Simulation summary

1. CsO12Se2Ta3 [P-3m1]: HSE calculated band gap 4.2 eV
2. MnRhTi4 [P4/mmm]: r²SCAN calculated band gap 0.0 eV
3. C29H35NO6 [P1]: HSE calculated band gap 4.1 eV
4. Ba3Ca4Sn4 [Immm]: HSE calculated band gap 0.4 eV
5. C18H24CdN10O6 [P-1]: HSE calculated band gap 4.7 eV
6. GeMn3Ta2 [P63/mmc]: r²SCAN calculated band gap 0.0 eV
7. CrPS [P213]: HSE calculated band gap 2.2 eV
8. Cl4MnRbTl [P21/m]: HSE calculated band gap 5.1 eV
9. La8Sn5Te [I-4]: r²SCAN calculated band gap 0.0 eV
10. AlFe2 [C2/m]: r²SCAN calculated band gap 0.0 eV
11. Ba7Na3Pt2 [Cmmm]: r²SCAN calculated band gap 0.0 eV
12. CaNiO3 [R-3c]: HSE calculated band gap 0.0 eV
13. CaNi4Sb12 [Im-3]: r²SCAN calculated band gap 0.0 eV
14. Li6Se6U [R-3m]: HSE calculated band gap 1.6 eV
15. Bi2GaTaO7 [Imma]: HSE calculated band gap 3.2 eV
16. V4CrAl3 [Pmmn]: r²SCAN calculated band gap 0.0 eV
17. Tl3(HSeO4)(SeO4) [Cm]: r²SCAN calculated band gap 4.0 eV
18. Ba2CoH6O6 [P21/c]: HSE calculated band gap 4.8 eV
19. FMo2O7Sc [P2/c]: HSE calculated band gap 4.0 eV
20. In3Mg2S8V [R-3m]: HSE calculated band gap 2.1 eV
21. Ti6CO3N2 [C2/m]: HSE calculated band gap 0.0 eV
22. pyrochlore Er2O7V2: HSE (remark: 4f levels left out) calculated band gap 2.1 eV
23. AgBr6KV [C2]: HSE calculated band gap 1.1 eV
24. GePb5Se6 [C2/m]: r²SCAN+rVV10 calculated band gap 0.4 eV